According to PET-MAD-S 1.6 (machine-learned potential), SnPb2Si13 (P-42m, tetragonal) (+2.4% biaxial strain in the (001) plane, other dimensions held) has an energy relative to the unstrained cell of 13.10 meV/atom and a mean in-plane stress, positive in tension of 3.611 GPa.

At the r²SCAN level, Hg5Se4Te (R3m, rhombohedral) (-3% biaxial strain in the (0001) plane) shows an energy relative to the unstrained cell of 13.68 meV/atom and a mean in-plane stress, positive in tension of -2.363 GPa.

At the Stillinger-Weber (force field) level, Hg3ZnS2Te2 (P3m1, trigonal) (-1.2% biaxial strain in the (0001) plane) shows an energy relative to the unstrained cell of 2.083 meV/atom and a mean in-plane stress, positive in tension of -1.026 GPa.

At the r2SCAN+D3(BJ) level, C6H11NO5 (P1, triclinic) (+0.5% uniaxial strain along [010]) shows an energy relative to the unstrained cell of 0.027 meV/atom and a uniaxial stress, positive in tension of 0.223 GPa.

At the PET-OMAD-S (machine-learned potential) level, HfV2Ta6C6 (Immm, orthorhombic) (-2.4% biaxial strain in the (010) plane) shows an energy relative to the unstrained cell of 21.78 meV/atom and a mean in-plane stress, positive in tension of -12.06 GPa.

According to GGA-PBEsol, 87R-SiC (R3m) (+1.5% uniaxial strain along [1-100]) has an energy relative to the unstrained cell of 3.317 meV/atom and a uniaxial stress, positive in tension of 6.836 GPa.

At the GGA-PBEsol level, SrPb2SnTe3S (Pm, monoclinic) (+1% uniaxial strain along [100]) shows an energy relative to the unstrained cell of 0.333 meV/atom and a uniaxial stress, positive in tension of 0.341 GPa.

According to MACE-MPA-0 (machine-learned potential), tetragonal Mo2N (+0.8% uniaxial strain along [110]) has an energy relative to the unstrained cell of 0.531 meV/atom and a uniaxial stress, positive in tension of 1.734 GPa.

According to SevenNet-l3i5 (machine-learned potential), ScTe2 (Immm) (+1% uniaxial strain along [010]) has an energy relative to the unstrained cell of 0.891 meV/atom and a uniaxial stress, positive in tension of 1.023 GPa.

According to GGA-PBEsol, TaW5Mo4 (P4/mmm) (+3% biaxial strain in the (001) plane, other dimensions held) has an energy relative to the unstrained cell of 55.26 meV/atom and a mean in-plane stress, positive in tension of 17.82 GPa.

According to MACE-MPA-0 (machine-learned potential), D03 Mn3Si (+0.5% biaxial strain in the (001) plane) has an energy relative to the unstrained cell of 0.357 meV/atom and a mean in-plane stress, positive in tension of 1.042 GPa.

At the r²SCAN level, stannite Cu2HgSnSe4 (+2.4% biaxial strain in the (001) plane) shows an energy relative to the unstrained cell of 4.891 meV/atom and a mean in-plane stress, positive in tension of 1.349 GPa.

At the BEEF-vdW level, CdZn3SnO6 (R3m, rhombohedral) (+4.5% shear strain between [1-100] and [0001]) shows an energy relative to the unstrained cell of 2.730 meV/atom and a shear stress of 1.478 GPa.

At the SevenNet-0 (machine-learned potential) level, bilayer nickelate La3Ni2O6 (-2.4% biaxial strain in the (001) plane) shows an energy relative to the unstrained cell of 10.32 meV/atom and a mean in-plane stress, positive in tension of -5.061 GPa.

At the PET-OMAD-S (machine-learned potential) level, Ta3Zr2Fe2 (C2/m, monoclinic) (-1.2% biaxial strain in the (001) plane) shows an energy relative to the unstrained cell of 2.648 meV/atom and a mean in-plane stress, positive in tension of -2.115 GPa.

According to LDA, stannite Cu2ZnSnS4 (+2.25% uniaxial strain along [110], other dimensions held) has an energy relative to the unstrained cell of 4.030 meV/atom and a uniaxial stress, positive in tension of 2.929 GPa.

According to PET-MAD-S 1.6 (machine-learned potential), Zr8W (I4/mmm, tetragonal) (-1% biaxial strain in the (001) plane) has an energy relative to the unstrained cell of 0.869 meV/atom and a mean in-plane stress, positive in tension of -0.593 GPa.

According to LDA, CrFe5Al2 (I4/mmm, tetragonal) (+2.4% uniaxial strain along [001]) has an energy relative to the unstrained cell of 2.719 meV/atom and a uniaxial stress, positive in tension of 2.938 GPa.

According to SevenNet-l3i5 (machine-learned potential), MnCoPtAl (F-43m, cubic) (+1% biaxial strain in the (110) plane, other dimensions held) has an energy relative to the unstrained cell of 3.020 meV/atom and a mean in-plane stress, positive in tension of 3.530 GPa.

At the SevenNet-0 (machine-learned potential) level, hexagonal PdTe (+0.75% shear strain between [1-100] and [0001]) shows an energy relative to the unstrained cell of 0.042 meV/atom and a shear stress of 0.082 GPa.

At the r²SCAN level, Ca2SnO4 (Pbam, orthorhombic) (+3% biaxial strain in the (001) plane) shows an energy relative to the unstrained cell of 18.06 meV/atom and a mean in-plane stress, positive in tension of 7.353 GPa.

According to EAM (force field), Pt3Ni (P4/mmm, tetragonal) (+1.6% uniaxial strain along [001]) has an energy relative to the unstrained cell of 1.059 meV/atom and a uniaxial stress, positive in tension of 1.532 GPa.

According to MACE-MPA-0 (machine-learned potential), TaNbPd4 (Cmmm, orthorhombic) (+1% biaxial strain in the (001) plane) has an energy relative to the unstrained cell of 4.359 meV/atom and a mean in-plane stress, positive in tension of 4.184 GPa.

At the PET-OMAD-S (machine-learned potential) level, Pd10CdGaAs2 (Pmmm) (+1% biaxial strain in the (100) plane) shows an energy relative to the unstrained cell of 1.742 meV/atom and a mean in-plane stress, positive in tension of 1.747 GPa.